{"formula": "Au2SnSb", "sg": "P4/mmm", "xc": "SevenNet-l3i5 (machine-learned potential)", "remark": "without LO-TO splitting", "highest phonon wavenumber at q = 0 (without LO–TO splitting) [cm⁻¹]": 111}
{"formula": "Ti6IrBi", "sg": "Pm-3", "xc": "PBEsol", "remark": "without LO-TO splitting", "highest phonon wavenumber at q = 0 (without LO–TO splitting) [cm⁻¹]": 309}
{"formula": "trigonal Co₃Ni₅Ge₄", "sg": "P3m1, trigonal", "xc": "SevenNet-l3i5 (machine-learned potential)", "remark": "without LO-TO splitting", "highest phonon wavenumber at q = 0 (without LO–TO splitting) [cm⁻¹]": 290}
{"formula": "tetragonal Hf₂MoCo₆Al₃", "sg": "P4/mmm, tetragonal", "xc": "MACE-MPA-0 (machine-learned potential)", "remark": "doubtful: it relaxed to a cell whose proportions differ from the given one's by over 8%; without LO-TO splitting", "highest phonon wavenumber at q = 0 (without LO–TO splitting) [cm⁻¹]": 328}
{"formula": "triclinic C₂₄H₁₂Cl₄N₄O₂S₈", "sg": "P1̄, triclinic", "case": "P = 0.5 GPa", "xc": "rVV10", "remark": "without LO-TO splitting", "highest phonon wavenumber at q = 0 (without LO–TO splitting) [cm⁻¹]": 3199}
{"formula": "rhombohedral ordered In₀.₅Al₀.₅Sb", "sg": "R3m, rhombohedral", "case": "(0001)-plane biaxial strain: +2%", "xc": "PET-OMAD-S (machine-learned potential)", "remark": "without LO-TO splitting", "highest phonon wavenumber at q = 0 (without LO–TO splitting) [cm⁻¹]": 305}
{"formula": "hexagonal SrNiPdSi", "sg": "P6₃mc, hexagonal", "xc": "PET-OMat-S (machine-learned potential)", "remark": "without LO-TO splitting", "highest phonon wavenumber at q = 0 (without LO–TO splitting) [cm⁻¹]": 312}
{"formula": "Ir8AgAu", "sg": "P2/m", "xc": "PET-OMat-S (machine-learned potential)", "remark": "without LO-TO splitting", "highest phonon wavenumber at q = 0 (without LO–TO splitting) [cm⁻¹]": 216}
{"formula": "CaPdGa", "sg": "P21/c", "xc": "MACE-MPA-0 (machine-learned potential)", "remark": "without LO-TO splitting", "highest phonon wavenumber at q = 0 (without LO–TO splitting) [cm⁻¹]": 205}
{"formula": "Zn5Se4Te", "sg": "R3m", "xc": "Stillinger-Weber (force field)", "remark": "without LO-TO splitting", "highest phonon wavenumber at q = 0 (without LO–TO splitting) [cm⁻¹]": 329}
{"formula": "monoclinic silver dithionate", "sg": "P2₁/m, monoclinic", "xc": "SevenNet-0 (machine-learned potential)", "remark": "doubtful: it relaxed to a cell whose proportions differ from the given one's by over 8%; without LO-TO splitting", "highest phonon wavenumber at q = 0 (without LO–TO splitting) [cm⁻¹]": 1072}
{"formula": "tetragonal TiAl₈", "sg": "I4/mmm, tetragonal", "xc": "PET-OMat-S (machine-learned potential)", "remark": "without LO-TO splitting", "highest phonon wavenumber at q = 0 (without LO–TO splitting) [cm⁻¹]": 283}
{"formula": "monoclinic Rb₂LaBiS₄", "sg": "P2/m, monoclinic", "xc": "SevenNet-l3i5 (machine-learned potential)", "remark": "without LO-TO splitting", "highest phonon wavenumber at q = 0 (without LO–TO splitting) [cm⁻¹]": 242}
{"formula": "trigonal RuCo₂NiAl₂", "sg": "P3m1, trigonal", "xc": "PBEsol", "remark": "without LO-TO splitting", "highest phonon wavenumber at q = 0 (without LO–TO splitting) [cm⁻¹]": 400}
{"formula": "tetragonal LaIr₂In₂", "sg": "I4/mmm, tetragonal", "xc": "PBEsol", "remark": "without LO-TO splitting", "highest phonon wavenumber at q = 0 (without LO–TO splitting) [cm⁻¹]": 213}
{"formula": "Ti3Ir2NiIn2Si", "sg": "Amm2", "xc": "SevenNet-l3i5 (machine-learned potential)", "remark": "without LO-TO splitting", "highest phonon wavenumber at q = 0 (without LO–TO splitting) [cm⁻¹]": 352}
{"formula": "Ta2Ni2Zn3", "sg": "C2/m", "xc": "MACE-MPA-0 (machine-learned potential)", "remark": "without LO-TO splitting", "highest phonon wavenumber at q = 0 (without LO–TO splitting) [cm⁻¹]": 277}
{"formula": "trigonal K₂MgCoH₆", "sg": "P3̄m1, trigonal", "xc": "MACE-MPA-0 (machine-learned potential)", "remark": "without LO-TO splitting", "highest phonon wavenumber at q = 0 (without LO–TO splitting) [cm⁻¹]": 1380}
{"formula": "Al3N2As", "sg": "I-4m2", "xc": "r2SCAN", "remark": "without LO-TO splitting", "highest phonon wavenumber at q = 0 (without LO–TO splitting) [cm⁻¹]": 639}
{"formula": "cubic Pt₇Ag", "sg": "Fm3̄m, cubic", "xc": "PET-OMat-S (machine-learned potential)", "remark": "without LO-TO splitting", "highest phonon wavenumber at q = 0 (without LO–TO splitting) [cm⁻¹]": 205}
{"formula": "hexagonal Mn₂Ni₃Ge", "sg": "P6₃/mmc, hexagonal", "xc": "PBEsol", "remark": "without LO-TO splitting", "highest phonon wavenumber at q = 0 (without LO–TO splitting) [cm⁻¹]": 417}
{"formula": "tetragonal Ba₃LiMg₄", "sg": "P4/mmm, tetragonal", "xc": "PET-MAD-S 1.6 (machine-learned potential)", "remark": "without LO-TO splitting", "highest phonon wavenumber at q = 0 (without LO–TO splitting) [cm⁻¹]": 239}
{"formula": "trigonal Na₂SrSe₂", "sg": "P3̄m1, trigonal", "xc": "MACE-MPA-0+D3(BJ) (machine-learned potential)", "remark": "without LO-TO splitting", "highest phonon wavenumber at q = 0 (without LO–TO splitting) [cm⁻¹]": 198}
{"formula": "orthorhombic Y₃Ni₃Sn", "sg": "Cmcm, orthorhombic", "xc": "r2SCAN", "remark": "without LO-TO splitting", "highest phonon wavenumber at q = 0 (without LO–TO splitting) [cm⁻¹]": 221}